{"formula": "oxygen vacancy (V_O) in the vicinity of the GeO₂/Ge(110) interface", "case": "4.4 Å from interface 1 in a-GeO₂, coordinated by 2 Ge", "xc": "HISS", "remark": "one site in one model; shallow levels aren't counted", "stable charge q for EV ≤ EF ≤ EC of Ge [e]": 0.00}